DFT results

the Boltzmann equation for a metal (r²SCAN, scaled by Ziman's formula, with PBEsol's spin-orbit correction) gives Sc2BiS (R-3m) a phonon-limited resistivity at 77 K from the Ziman formula (r2SCAN, including any spin-orbit correction) of 8.59 μΩ·cm. r²SCAN+U predicts that V₄Ti₂O₉ (P3̄c1, trigonal) has a net magnetization of 0.00 Bohr magnetons per atom. HSE06 predicts that CaSr₅O₆ (C2/m, monoclinic) has a largest principal value of the lattice thermal conductivity tensor at 300 K (HSE06, phonon BTE) of 6.54 W/m-K. r2SCAN predicts that GaAg₂Sr (Pnma, orthorhombic) has an atomic volume of 22.6 A^3/atom. r²SCAN with independent particles and HSE06's gap, at 589 nm gives wurtzite MgSe (P6₃mc, hexagonal) a Δn at 589 nm (for hν < direct E_g) of 0.021 and an index of refraction at λ = 589 nm (if hν is below the direct bandgap) of 2.16. anisotropic Eliashberg theory in r²SCAN predicts that Al₅Cu (P4/mmm, tetragonal) has an anisotropic Eliashberg Tc with the r2SCAN functional (incl. SOC correction, if any) of 0.4 K. r²SCANh predicts that Zr₃SiO₈ (I4̄2m, tetragonal) has a calculated minimum direct energy gap of 5.63 eV, a calculated E_g^SOC of 5.45 eV, a density of 5.58 g/cm^3 and a decomposition energy (negative if stable) of 48 meV atom⁻¹. Boltzmann equation in r²SCAN predicts that Ca₃GeN₃ (R3̄, rhombohedral) has a wave-like tunneling fraction of the lattice thermal conductivity at 300 K from the Boltzmann transport equation with r2SCAN of 5.18 %, an anisotropy factor κ_lat(max)/κ_lat(min) at T = 300 K from the BTE with the r2SCAN meta-GGA of 1.11, a r2SCAN phonon thermal conductivity κ_ph in the direction of poorest heat conduction at 300 K of 6.43 W/m-K, a r2SCAN Boltzmann-equation mean phonon linewidth relative to frequency at 300 K of 1.61 % and an average κ_L at 300 K (BTE, r2SCAN) of 6.90 W/m-K. HSE06+D3 gives Bi₂Sr₂Te₅ (P3̄m1, trigonal) an orientation-averaged phonon thermal conductivity at 300 K excluding phonon-isotope scattering (BTE with the HSE06 hybrid functional) of 2.49 W/m-K. r2SCAN predicts that a (001)-oriented IrY₄Te surface (Pnma, orthorhombic) has a surface energy σ of 0.78 J/m^2. r2SCAN gives Ni₃MnGe₂ (P2₁/m, monoclinic) an atomic volume of 12.6 A^3/atom. HSE06 gives SnBeAg₂Se₄ (I4̄, tetragonal) a calculated E_gap of 1.43 eV.